First-principles data

gas-phase protolysis TaH3Cp2 + CH3CH2OH → TaH2(CH3CH2O)Cp2 + H2
functional: ωB97M-V//ωB97X-D3(BJ)
κ_Eck at 100 °C for the highest-lying TS: 1.4
κ_Eck at 200 °C for the highest-lying TS: 1.3
κ_Eck at 300 °C for the highest-lying TS: 1.2
κ_Eck at 400 °C for the highest-lying TS: 1.1

La2Si2O7 glass, one He atom, lowest-energy interstitial site of one cell, centre 2.43 Å from the nearest pristine host atom, shortest contact with the host He···O 2.54 Å
functional: PBE0-D3(BJ) on r2SCAN+rVV10 geometries
remark: not checked against measurements; a learned potential made the glass
E_sol (vs. free gas, < 0 if bound): 0.10 eV

amorphous InGaZnO4 with 6.9 OH per nm², band of the O-H stretch of weakly hydrogen-bonded OH bonded to In and Zn (one mode per cell) at the reacting site after the step O-H* + O-SiH2(NEt2)* → (O)2SiH2* + HNEt2 (earlier: SiH2(NEt2)2 binds at O-H and loses NEt2 as HNEt2), 1.2 nm² cell
functional: DFT-PBEsol
remark: not checked against measurements; one small patch, and a learned potential made the glass; the product may have lower forms
IR intensity per cell with the field normal to the surface: 6.6 km/mol

monoclinic ZrO2 (P21/c), Al on Zr's site next to La on Zr's site, charge -2, atom: O with 1 Al at 1.84 Å, 1 Zr at 2.07 Å and 1 La at 2.32 Å, 1.8 Å from the defect
functional: HSE06 ΔSCF on r2SCAN geometries
remark: such values missed their lab check
O 1s binding energy shift with respect to the corresponding site in the pristine bulk: -0.93 eV
O 1s BE shift referenced to the mean over O sites in the pristine host: -1.18 eV

restructured bare β-Si3N4(0001) surface, one impact of a neutral 15 eV Ar atom, incidence along the surface normal, lateral distance 1.78 Å to the N atom 0.8 Å below the top and 0.46 Å to the Si atom 1.9 Å below the top, slab temperature 0 K, at peak projectile force
functional: r2SCAN+rVV10 on r2SCAN geometries
remark: not checked against measurements; one trajectory, not a mean
potential energy U, with U = 0 for the slab at rest and the projectile infinitely far away: 9.12 eV

the gas-phase protolysis W(CH3O)2F4 + CH3OH → W(CH3O)3F3 + HF
functional: r2SCAN-D4//ωB97X-D3(BJ)
remark: the same calculation in ωB97M-V missed its lab check on activation energies
H(TS) − H(separated reactants) at 298 K on the singlet (S = 0) surface: 38.2 kJ mol⁻¹

the reaction Si2H6* → SiH3SiH2* + H* on Rh(111) precovered with 1.3 hfac per nm², 1.57 nm² cell, hfac: hexafluoroacetylacetonate
functional: harmonic transition-state theory on RPBE//rev-vdW-DF2
remark: it may split as it lands; no saddle was found on the path; further bonds break past the saddle; the reactant is unbound in this method, so this means little
log10(k_f/s⁻¹) at 200 °C: 13.0
log10(k_f/s⁻¹) at 300 °C: 13.1
log10(k_f/s⁻¹) at 400 °C: 13.1

In-Ga-Zn oxide (amorphous, 2:1:3 metal atomic ratio), O atom (bonded to 2 In and 1 Zn; 3.28 Å from the defect) at interstitial H (charge +1; as a hydroxyl; nearest metals In at 2.6 Å, Ga at 2.6 Å, In at 2.7 Å, In at 3.1 Å and In at 3.2 Å)
functional: DFT (r2SCAN)
remark: not checked against measurements; a learned potential made the glass; includes a lasting rearrangement of the glass; without the cell's charged background, about 0.2 eV higher per unit of positive charge; with the core hole its sign may differ
initial-state O 1s core-level shift (CLS) from the mean O binding energy in the defect-free film: -0.28 eV
initial-state ΔBE(O 1s) vs. the same atom without the defect: -0.06 eV

amorphous SiO2 of ordinary density, built by bond switching, reaction Si-O + HBr → Si-Br + H-O of one molecule with one Si-O bond, at one 1.61 Å bond picked as typical, with the attacked Si bonded to 4 O, and the leaving O to 2 Si at an angle of 146° to the bond
functional: PBE0-D3(BJ) on r2SCAN+rVV10 geometries
remark: the glass is a bond-switching model
calculated band gap E_g at Γ of the pristine host (no molecule present): 8.31 eV
calculated E_g(Γ) of the cell in the reactant complex: 6.82 eV

In-Ga-Zn oxide (amorphous, 4:1:1 metal atomic ratio), O atom (bonded to 2 In, 1 Ga and 1 Zn; 2.79 Å from the defect) at interstitial H (charge -1; as H on metal; nearest metals In at 1.8 Å, Zn at 2.0 Å, In at 2.6 Å, Ga at 3.0 Å and Ga at 3.2 Å)
functional: DFT (r2SCAN)
remark: such values missed their lab check; a learned potential made the glass; usually not the lowest form at this charge
C_Q(¹⁷O): -1.72 MHz
quadrupole asymmetry parameter η: 0.38

clean ZrN(100) with adsorbed OH, associative (non-dissociative) adsorption at 0.73 nm⁻²
functional: r2SCAN+rVV10
remark: the program warned about an electronic state
shortest bond from adsorbate O to surface Zr: 1.99 Å
largest O-H bond length change, adsorbed minus free molecule: -0.018 Å

monoclinic HfO2 (P21/c), La on Hf's site next to W on Hf's site, charge -2, spin 3/2, about C1 symmetry, nucleus: Hf with 7 O at 2.01 to 2.25 Å, 3.87 Å from the atom with the most spin
functional: hybrid DFT (HSE06)
remark: hardly checked against measurements for such a metal; the isotropic part lacks core polarization
hafnium-177 hyperfine interaction tensor eigenvalue closest to zero: 4.41 MHz
hafnium-177 hyperfine interaction tensor eigenvalue with the middle absolute value: 5.24 MHz
principal component of A(¹⁷⁷Hf) with the largest absolute value: 5.54 MHz

near-interface hydrogen interstitial in a-SiO2/ML-MoS2, d = 5.1 Å from interface 2 into a-SiO2, bonding: 1 O (q = +1), 1 Si (q = -1)
functional: HISS
remark: one site in one model; its depth differs with its charge; the same calculation in HSE06 missed its lab check
U_eff = E(q+1) + E(q−1) − 2E(q) at q = 0: -0.95 eV

CH3CH2OH* → CH2CH2OH* + H* on Ru(0001) with 1.9 chd per nm², 1.59 nm² cell, chd: 1,3-cyclohexadiene
functional: optB88-vdW//rev-vdW-DF2
remark: the same calculation in rev-vdW-DF2 missed its lab check on clean surfaces' barriers
energy barrier for the surface reaction from the adsorbed initial state: 0.88 eV
reverse reaction barrier with respect to separately adsorbed products: 0.83 eV

the reaction SiH3CH3* → SiH2CH3* + H* on Si-terminated tetragonal MoSi2(112) precovered with 16.9 F per nm², 1.24 nm² cell
functional: harmonic transition-state theory on r2SCAN+rVV10//rev-vdW-DF2
remark: the same calculation in rev-vdW-DF2 missed its lab check on clean surfaces' barriers; the layer has a lower arrangement that the search missed; the surface itself rearranges; the layer rearranges into a higher form than its reference, and a lower one may exist; may include a further rebuilding of the surface; only an estimate, as no saddle converged
log10 of the reactive uptake coefficient at 300 °C, excluding site blocking by the layer: -14.8

amorphous ternary oxide containing indium and gallium in a mole ratio of 1 to 1, Ga atom (bonded to 5 O; 2.91 Å from the defect) at interstitial H (charge -1; as a hydroxyl; nearest metals Ga at 2.5 Å, In at 2.5 Å, In at 2.7 Å, In at 2.7 Å and In at 2.8 Å)
functional: DFT (r2SCAN)
remark: not checked against measurements; a learned potential made the glass; it may ionize in a larger cell; metals trap two of the electrons, and in HSE06 such forms are almost never as stable as charge +1; includes a lasting rearrangement of the glass; without the cell's charged background, about 0.2 eV higher per unit of positive charge; with the core hole its sign may differ
initial-state Ga 1s core-level shift (CLS) from the mean Ga binding energy in the defect-free film: 0.01 eV
initial-state ΔBE(Ga 1s) vs. the same atom without the defect: 0.23 eV

zinc-blende GaP, pair made of a phosphorus vacancy and silicon on the gallium site, charge -1, spin 1/2, about C1 symmetry, nucleus: Si with 3 P at 2.32 to 2.36 Å, part of the defect, 3.49 Å from the atom with the most spin
functional: r2SCAN on HSE06 geometries
remark: a lower, rearranged state exists
net unpaired spin inside the atomic Voronoi polyhedron: 0.051 electrons

hydrogen interstitial (H_i) in a-In-Sn-Zn-O with In:Sn:Zn = 3:1:2
functional: DFT (r2SCAN)
remark: a learned potential made the glass; not checked against measurements; the RPA puts such levels lower in energy
inter-sample SD of the (+1/-1) defect transition level from each charge state's minimum-energy site (non-hydride configurations excluded at q = -1): 0.09 eV

wurtzite AlN with Mg on 25% of the cation sites and Hf on 25% of the cation sites, with the dopants filling whole columns along c, stress-free, Al24Mg12Hf12N48 cell, single domain
functional: DFT (r2SCAN)
remark: the same calculation in r2SCAN+rVV10 missed its lab check
d33: 24.9 pm/V
d31: -8.6 pm/V
d15: -1.8 pm/V
thin-film piezoelectric coefficient d33,f along c, substrate-clamped: 14.71 pm/V

dissociative electron attachment to gas-phase WCl5(THF) yielding Cl⁻ and WCl4(THF), thf: tetrahydrofuran
functional: B2GP-PLYP-D3(BJ)//ωB97X-D3(BJ)
remark: not checked against measurements
0 K thermochemical limit for the reaction: -0.59 eV

MgZn3Se4 (P-43m), interstitial ruthenium atom, ordered alloy
functional: hybrid DFT (HSE06)
remark: a lower state may be missing; this method missed its lab check
highest stable charge state: 2 e
lowest stable charge state q: 0.00 e

near-interface Ga vacancy, SiO2 on the polar faces of GaN, 6.0 Å into GaN from interface 1, Ga-polarity (0001) face of GaN touching SiO2, 4 bonds to N
functional: hybrid DFT (HSE06)
remark: one site in one model; the defect moves or rebonds away from this site
net spin magnetic moment in charge state +4: 1 μ_B
R_min(N-N) across the vacancy (charge +4): 1.42 Å
largest Hirshfeld atomic magnetic moment, on N, in charge state +4: 0.42 μ_B

Si–H bond of the SiGe model cluster Si(GeH3)3–H oxidized by aqueous H2O2 in the presence of F⁻, 3 additional explicit water molecules, 1 M preassociated etchant, stepwise oxidation
functional: r2SCAN-D4/SMD//B3LYP-D4
remark: this method missed its lab check
ΔG‡ at 25 °C (maximum rise in G from the reactants or any prior minimum): 87.9 kJ mol⁻¹
log10 of the per-bond transition state theory rate in s⁻¹ at 25 °C with 1 M preformed etchant complex: -2.6

a-SnO2:H_i, mean value over the sites
functional: DD-PBE0
remark: a learned potential made the glass; not checked against measurements
thermodynamic transition level (+1/-1) below E_C (only the hydride considered at q = -1): -1.20 eV